Computed values

Q: What does MACE-MPA-0 (machine-learned potential) give for Ni4CeGe (space group Cmmm, orthorhombic)?
A: The formation energy from the elements is -0.49 eV per atom.

Q: What does PBEsol give for Al3P2As (space group Cc)?
A: The formation energy from the elements is -0.52 eV per atom.

Q: What does LDA give for TaYS4 (space group C2/c, monoclinic)?
A: The formation energy from the elements is -1.69 eV per atom.

Q: What does MACE-MPA-0 (machine-learned potential) give for AgTe (space group F-43m, cubic)?
A: The formation energy from the elements is 0.04 eV per atom.

Q: What does PBEsol give for MoHfN2 (space group P-6, hexagonal)?
A: The formation energy from the elements is -1.18 eV per atom.

Q: What does PBEsol give for Cs2HfF6 (space group P-3m1)?
A: The formation energy from the elements is -3.49 eV per atom.

Task: estimate the SCAN result for TiZrSrBaO6 (space group Pmmm, orthorhombic) (remark: doubtful: it includes the strain energy of another functional's geometry).
Answer: formation energy from the elements -3.58 eV per atom

Q: What does MACE-MPA-0 (machine-learned potential) give for β-BiI (space group C2/m) (started as C2/m (form 1)) (remark: doubtful: it includes the strain energy of another functional's geometry)?
A: The formation energy from the elements is -0.41 eV per atom.
In experiments on it, the formation enthalpy is -13.33 kcal/mol, or -0.289 eV/atom (298 K).

Q: What does PBEsol give for Sc4VN5 (space group R-3m)?
A: The formation energy from the elements is -1.91 eV per atom.

Q: What does r2SCAN give for ZrSi3O8 (space group P-4m2, tetragonal)?
A: The formation energy from the elements is -3.11 eV per atom.

Task: estimate the MS2 result for V2Nb3CN4 (space group Amm2, orthorhombic) (remark: doubtful: it includes the strain energy of another functional's geometry).
Answer: formation energy from the elements -1.00 eV per atom

Task: estimate the optB88-vdW result for CoCdTe2 (space group R3m, rhombohedral) (remark: not the ground state).
Answer: formation energy from the elements -0.01 eV per atom